DFT results

Formula, Case, Functional, Remark, Result
"Si(100)-(2×1), with one F on each dimer atom", "etch step (*Si)2SiF2 + H2O(g) → (*Si)SiF2(OH) + *SiH (H2O breaking the Si-Si back bond; once the site has reacted with 1 F2), 1.18 nm² cell", transition-state theory on RPBE//r2SCAN+rVV10, r2SCAN+rVV10 missed its lab check on barriers, log10 of the forward rate per vacant site (s⁻¹) from the gas at a reactant partial pressure of 1 Torr and 25 °C -16.3; log10 of the forward rate per vacant site (s⁻¹) from the gas at a reactant partial pressure of 1 Torr and 250 °C -8.6; log10 of the forward rate per vacant site (s⁻¹) from the gas at a reactant partial pressure of 1 Torr and 600 °C -4.4
LaF3 (0001) surface, "ligand transfer F* + SiCl2(CH3)2 → Cl* + SiFCl(CH3)2, which hands Cl to a top La atom (originally bonded to 9 F), 1.33 nm² cell", transition-state theory on ωB97M-V//r2SCAN+rVV10, r2SCAN+rVV10 missed its lab check on barriers; other bonds change too, "base-10 logarithm of the forward rate per unoccupied site in s⁻¹, from the gas at 1 Torr, 150 °C 1.0; base-10 logarithm of the forward rate per unoccupied site in s⁻¹, from the gas at 1 Torr, 250 °C 1.0; base-10 logarithm of the forward rate per unoccupied site in s⁻¹, from the gas at 1 Torr, 350 °C 1.0; log10 of the surface reaction rate constant in s⁻¹ at 150 °C, from the adsorbed state 5.0; log10 of the surface reaction rate constant in s⁻¹ at 250 °C, from the adsorbed state 6.4; log10 of the surface reaction rate constant in s⁻¹ at 350 °C, from the adsorbed state 7.4"
pristine MgO(100), "etch step NF3(g) → F (on 1 Mg) + NF2 (on 3 Mg and 1 O) (NF3 breaking its N-F bond), 1.41 nm² cell", transition-state theory on rev-vdW-DF2//r2SCAN+rVV10, not checked against measurements, "log10 of the forward rate per vacant site (s⁻¹) from the gas at a reactant partial pressure of 1 Torr and 25 °C -8.9; log10 of the forward rate per vacant site (s⁻¹) from the gas at a reactant partial pressure of 1 Torr and 250 °C -4.1; log10 of the forward rate per vacant site (s⁻¹) from the gas at a reactant partial pressure of 1 Torr and 600 °C -1.3; log10 k (k in s⁻¹, reaction from the adsorbed state, 25 °C) -1.0; log10 k (k in s⁻¹, reaction from the adsorbed state, 250 °C) 5.0"
α-quartz SiO2(0001) surface with 9.7 geminal OH groups per nm², "etch step (*O)2SiF2 + FNO(g) → (*O)SiF3 + *ONO (FNO breaking the Si-O back bond), 1.44 nm² cell", transition-state theory on r2SCAN+rVV10, this method missed its lab check on barriers; a lower path may exist, "log10 of the forward rate per vacant site (s⁻¹) from the gas at a reactant partial pressure of 1 Torr and 25 °C -8.7; log10 of the forward rate per vacant site (s⁻¹) from the gas at a reactant partial pressure of 1 Torr and 250 °C -4.8; log10 of the forward rate per vacant site (s⁻¹) from the gas at a reactant partial pressure of 1 Torr and 600 °C -2.6; log10 k (k in s⁻¹, reaction from the adsorbed state, 25 °C) -5.0; log10 k (k in s⁻¹, reaction from the adsorbed state, 250 °C) 1.8; log10 k (k in s⁻¹, reaction from the adsorbed state, 600 °C) 5.4"
otherwise H-covered 4H-SiC(0001) with bilayer steps, "reaction SiCl3CH3(g) → SiCl2CH3* + Cl* (dissociative adsorption) at two neighbouring atoms of a step's edge (bare C and bare C), 2.62 nm² cell", transition-state theory on rev-vdW-DF2//r2SCAN+rVV10, r2SCAN+rVV10 missed its lab check on barriers; a spin crossing wasn't calculated; the saddle may be that of another motion, log10 of the rate in s⁻¹ per unoccupied site for gas-phase reactant at 1 Torr crossing the barrier at 1100 °C -2.5; log10 of the rate in s⁻¹ per unoccupied site for gas-phase reactant at 1 Torr crossing the barrier at 1350 °C -2.0; log10 of the rate in s⁻¹ per unoccupied site for gas-phase reactant at 1 Torr crossing the barrier at 1600 °C -1.6
Si(001) surface with a 2×1 surface unit cell and Cl termination, "reaction SiCl2(g) + Cl* → SiCl3* (insertion in a surface bond) at a surface Ge atom next to Si, 2.36 nm² cell", transition-state theory on rev-vdW-DF2//r2SCAN+rVV10, not checked against measurements, "log10 of the rate in s⁻¹ per unoccupied site for gas-phase reactant at 1 Torr crossing the barrier at 400 °C 0.9; log10 of the rate in s⁻¹ per unoccupied site for gas-phase reactant at 1 Torr crossing the barrier at 600 °C 1.0; log10 of the rate in s⁻¹ per unoccupied site for gas-phase reactant at 1 Torr crossing the barrier at 800 °C 1.2; log10 of the rate in s⁻¹ per unoccupied site for gas-phase reactant at 1 Torr crossing the barrier at 1000 °C 1.3; log10 of the surface reaction rate constant in s⁻¹, starting from the adsorbed state, at 400 °C 9.9; log10 of the surface reaction rate constant in s⁻¹, starting from the adsorbed state, at 600 °C 10.3"
otherwise H-covered Ge(110), "reaction AsH3(g) → AsH2* + H* (dissociative adsorption) at two bonded surface atoms (bare Ge and bare Ge), 1.36 nm² cell", transition-state theory on HSE06-D3(BJ)//r2SCAN+rVV10, r2SCAN+rVV10 missed its lab check on barriers, "log10 of the rate in s⁻¹ per unoccupied site for gas-phase reactant at 1 Torr crossing the barrier at 300 °C 3.1; log10 of the rate in s⁻¹ per unoccupied site for gas-phase reactant at 1 Torr crossing the barrier at 400 °C 3.0; log10 of the rate in s⁻¹ per unoccupied site for gas-phase reactant at 1 Torr crossing the barrier at 500 °C 2.9; log10 of the surface reaction rate constant in s⁻¹, starting from the adsorbed state, at 300 °C 6.7; log10 of the surface reaction rate constant in s⁻¹, starting from the adsorbed state, at 400 °C 7.6; log10 of the surface reaction rate constant in s⁻¹, starting from the adsorbed state, at 500 °C 8.2"
β-Si3N4(0001) with NH2 and NH coverages of 6.0 and 6.0 nm⁻², "etch step (*N)2TiF2 + H2O(g) → (*N)TiF2(OH) + *NH (H2O breaking the Ti-N back bond; once the site has reacted with 1 HF; Ti in place of the reacting Si atom; the site also has a dative bond to *NH2), 1.50 nm² cell", transition-state theory on HSE06-D3(BJ)//r2SCAN+rVV10, r2SCAN+rVV10 missed its lab check on barriers, "log10 of the forward rate per vacant site (s⁻¹) from the gas at a reactant partial pressure of 1 Torr and 25 °C -0.6; log10 of the forward rate per vacant site (s⁻¹) from the gas at a reactant partial pressure of 1 Torr and 250 °C 0.3; log10 of the forward rate per vacant site (s⁻¹) from the gas at a reactant partial pressure of 1 Torr and 600 °C 0.9; log10 k (k in s⁻¹, reaction from the adsorbed state, 25 °C) 1.9; log10 k (k in s⁻¹, reaction from the adsorbed state, 250 °C) 5.8; log10 k (k in s⁻¹, reaction from the adsorbed state, 600 °C) 7.9"
F-terminated α-Al2O3(0001) (15.3 F/nm²), "ligand transfer F* + AlCl(CH3)2 → Cl* + AlF(CH3)2, which hands Cl to a top Al atom (originally bonded to 3 O and 3 F; already with 2 Cl in place of as many F), 1.37 nm² cell", transition-state theory on r2SCAN+rVV10, this method missed its lab check on barriers; a lower path may exist; a surface atom is also pulled from its site; the products lie above the transition state, "base-10 logarithm of the forward rate per unoccupied site in s⁻¹, from the gas at 1 Torr, 150 °C -14.4; base-10 logarithm of the forward rate per unoccupied site in s⁻¹, from the gas at 1 Torr, 250 °C -11.7; base-10 logarithm of the forward rate per unoccupied site in s⁻¹, from the gas at 1 Torr, 350 °C -9.8; log10 of the surface reaction rate constant in s⁻¹ at 150 °C, from the adsorbed state -6.3; log10 of the surface reaction rate constant in s⁻¹ at 250 °C, from the adsorbed state -2.8; log10 of the surface reaction rate constant in s⁻¹ at 350 °C, from the adsorbed state -0.4"
clean (101) surface of anatase TiO2, "etch step *TiF2 + HF(g) → *TiF2-F + H (on 1 O) (HF splitting its H-F bond; once the site has reacted with 2 HF), 1.16 nm² cell", transition-state theory on r2SCAN+rVV10, not checked against measurements; a lower path may exist, "base-10 logarithm of the forward rate per unoccupied site in s⁻¹, from the gas at 1 Torr, 250 °C 4.2; base-10 logarithm of the forward rate per unoccupied site in s⁻¹, from the gas at 1 Torr, 600 °C 3.5; log10 of the surface reaction rate constant in s⁻¹ at 25 °C, from the adsorbed state 3.9; log10 of the surface reaction rate constant in s⁻¹ at 250 °C, from the adsorbed state 7.6; log10 of the surface reaction rate constant in s⁻¹ at 600 °C, from the adsorbed state 9.5"
otherwise hydrogen-terminated silicon (001)-(2×1) with one antimony atom just below the adsorption site, "reaction Si2H6(g) → SiH3* + SiH3* (dissociative adsorption) at the two atoms of one dimer (bare Si and bare Si), 2.36 nm² cell", transition-state theory on RPBE//r2SCAN+rVV10, r2SCAN+rVV10 missed its lab check on barriers; a lower path may exist, log10 of the rate in s⁻¹ per unoccupied site for gas-phase reactant at 1 Torr crossing the barrier at 400 °C -9.6; log10 of the rate in s⁻¹ per unoccupied site for gas-phase reactant at 1 Torr crossing the barrier at 600 °C -6.9; log10 of the rate in s⁻¹ per unoccupied site for gas-phase reactant at 1 Torr crossing the barrier at 800 °C -5.2; log10 of the rate in s⁻¹ per unoccupied site for gas-phase reactant at 1 Torr crossing the barrier at 1000 °C -4.0
H-terminated GaN(0001)-(2×2) with N adatoms, "reaction H(g) + H* → H2(g) (abstraction by a radical) at a surface N adatom, 1.05 nm² cell", transition-state theory on RPBE//r2SCAN+rVV10, r2SCAN+rVV10 missed its lab check on barriers, log10 of the rate in s⁻¹ per unoccupied site for gas-phase reactant at 1 Torr crossing the barrier at 700 °C 4.4; log10 of the rate in s⁻¹ per unoccupied site for gas-phase reactant at 1 Torr crossing the barrier at 900 °C 4.7; log10 of the rate in s⁻¹ per unoccupied site for gas-phase reactant at 1 Torr crossing the barrier at 1100 °C 4.9